PET-OMat-S (machine-learned potential) gives Sc substituting for Cr (12-fold site) in Cr23C6 in Fm-3m (1 in 23) a substitution energy of 0.6 eV.
HSE06+D3(BJ) gives tellurium-site selenium (Se_Te) in Hf₃S₅Te in P3m1 (on 1 of 4 sublattice sites) a substitution energy of -0.9 eV.
TM gives indium-site gallium (Ga_In) in InCuAgMg in F4̄3m (on 1 of 8 sublattice sites) a density of states within about 0.4 eV of the Fermi level of 0.229 states/eV per atom.
PET-OMat-S (machine-learned potential) gives NiPtAg₃Fe₅ in Pmm2 a bulk modulus of 117 GPa.